CuPd(110) in contact with CoO-terminated PtCoO2(01−11)
functional: r2SCAN+rVV10
work of separation: 2.58 J/m²
work of adhesion (at most twice the metal's surface energy): 2.58 J/m²
contact angle: 71 degrees
spacing: 1.40 Å

P6/mmm ThIr5(0001) on an I4/mcm TiSb2(112) substrate
functional: r2SCAN+rVV10
work of separation: 3.90 J/m²
shortest distance across: 2.57 Å
contact potential: 0.58 eV

Fm-3m Pd(111) on a C2/c Y2SiO5(11-1) substrate
functional: r2SCAN+rVV10
remark: this method failed a lab check: work of separation
work of separation: 1.20 J/m²

CuZn(110) on TiO2(101) (anatase structure)
functional: r2SCAN+rVV10
remark: this method failed a lab check: a work of adhesion's change between two substrates
work of separation: 0.76 J/m²
work of adhesion (at most twice the metal's surface energy): 0.76 J/m²
contact angle: 122 degrees

I-42d AgGaS2(103) on an I-42d AgAlS2(103) substrate, coincidence cell 4
functional: r2SCAN+rVV10
work of separation: 1.69 J/m²
shortest distance across: 2.25 Å
interface dipole: -0.67 eV

Fd-3m YNi2(110) on a Pnma Sb2Se3(100) substrate
functional: r2SCAN+rVV10
remark: this method failed a lab check: work of separation
work of separation: 2.55 J/m²

P-4m2 Ga2AsP(001) [zincblende (100)] on a Fm-3m MgSe(100) substrate
functional: r2SCAN+rVV10
work of separation: 0.96 J/m²
shortest distance across: 2.68 Å
interface dipole: 0.89 eV

P6_3/mcm Ti5Si3(10-10) on a Fd-3m LaNi2(110) substrate
functional: r2SCAN+rVV10
work of separation: 3.96 J/m²
shortest distance across: 2.21 Å
contact potential: 1.02 eV

Ia-3 La2O3(110) on P-3m1 MgBr2(0001)
functional: r2SCAN+rVV10
work of separation: 0.24 J/m²
shortest distance across: 3.26 Å
interface dipole: 0.08 eV

Ibam V6Si5(010) on a R-3c Al2O3(01-12) substrate
functional: r2SCAN+rVV10
remark: this method failed a lab check: work of separation
work of separation: 1.35 J/m²

I4_1/amd Sn(100) on a Pm-3m SrMg(110) substrate
functional: r2SCAN+rVV10
work of separation: 1.45 J/m²
shortest distance across: 2.98 Å
contact potential: 1.13 eV

Pt(001) in contact with VSi-terminated V3Si(001)
functional: r2SCAN+rVV10
remark: this method failed its lab check
work of separation: 5.21 J/m²
work of adhesion (at most twice the metal's surface energy): 5.00 J/m²
contact angle: 0 degrees

Cmcm TiSi2(010) on a P2/c ScNbO4(010) substrate
functional: r2SCAN+rVV10
remark: this method failed a lab check: work of separation
work of separation: 2.12 J/m²

C2/m As2Te3(001) on a P-3m1 Li2CeP2(0001) substrate
functional: r2SCAN+rVV10
work of separation: 0.48 J/m²
shortest distance across: 2.56 Å
interface dipole: 1.17 eV

F-43m AlSb(110) on an I-42d CuGaTe2(110) substrate, coincidence cell 3
functional: r2SCAN+rVV10
work of separation: 0.60 J/m²
shortest distance across: 2.31 Å
interface dipole: 0.00 eV

F-43m InP(111)B on a R3m MoS2(0001) substrate
functional: r2SCAN+rVV10
work of separation: 0.35 J/m²
shortest distance across: 2.62 Å
interface dipole: 0.23 eV

Pnma LaCrO3(100) on a F-43m ZnSe(110) substrate
functional: r2SCAN+rVV10
work of separation: 1.25 J/m²
shortest distance across: 1.98 Å
interface dipole: -1.50 eV

P6_3/mmc NiAs(10-10) on a C2/c Ta2O5(100) substrate
functional: r2SCAN+rVV10
remark: this method failed a lab check: work of separation
work of separation: 0.51 J/m²

P4_2/mbc PdSe(100) on a R-3m La2GeI2(0001) substrate
functional: r2SCAN+rVV10
work of separation: 0.27 J/m²
shortest distance across: 3.00 Å
interface dipole: 0.66 eV

P63/mmc MoSe2(0001) on P63/mmc InGaO3(0001)
functional: r2SCAN+rVV10
work of separation: 0.30 J/m²
shortest distance across: 3.20 Å
interface dipole: -0.19 eV

Pt3Sn(111) on Pt-ended PtCoO2(0001) (delafossite structure)
functional: r2SCAN+rVV10
work of separation: 4.69 J/m²
contact angle: 0 degrees
spacing: 2.32 Å

Pnma LaInO3(100) on a Fd-3m Ge(110) substrate
functional: r2SCAN+rVV10
work of separation: 1.49 J/m²
shortest distance across: 1.85 Å
interface dipole: -0.61 eV

P-3m1 ThCu2P2(0001) on a F-43m AlP(111)A substrate
functional: r2SCAN+rVV10
work of separation: 1.49 J/m²
shortest distance across: 2.37 Å
interface dipole: 0.05 eV

R-3c AlF3(0001) on an Immm CsS(011) substrate
functional: r2SCAN+rVV10
work of separation: 0.16 J/m²
shortest distance across: 3.15 Å
interface dipole: 1.19 eV